First-principles data

We ran transition-state theory on RPBE on an individual Co ad-atom on Co(0001) whose topmost layer has one in four atoms replaced by Ge (remark: not checked against measurements; the added element's arrangement is assumed) and found that its rate per path of hopping in the easiest direction (25 °C) is 450000 s⁻¹, its rate per path of hopping in the easiest direction (100 °C) is 1e+07 s⁻¹, its rate per path of hopping in the easiest direction (250 °C) is 3.4e+08 s⁻¹ and its rate per path of hopping in the easiest direction (400 °C) is 2.4e+09 s⁻¹.
We ran one-shot HSE06 on r²SCAN+rVV10 orbitals and geometries on an m-Hf0.5Zr0.5O2 (-101) slab in vacuum (P21/c, 8 cation layers) (Hf and Zr in alternate planes, with 3 HF taken up on each face per 35 Å² cell) (remark: not checked against measurements; sensitive to the arrangement of H; the k-mesh can miss a band edge) and found that its electron affinity (from the bulk band edge, mean of both faces) is 3.34 eV.
When a Zn atom (bonded to 5 O at 1.99 to 2.44 Å) in amorphous In-Ga-Zn oxide (In:Ga:Zn = 2:2:1) (defect-free, quenched sample 6) is calculated with HSE06 on r²SCAN geometries (remark: such values missed their lab check; a learned potential made the glass), the quadrupole coupling C_Q of ⁶⁷Zn is -17.1 MHz.
When C on O's site in cubic SrTiO3 (Pm-3m) is calculated with DD-RSH-CAM, the transition level above valence band (+4/-2) is 3.27 eV and the transition level below conduction band (+4/-2) is 1.00 eV.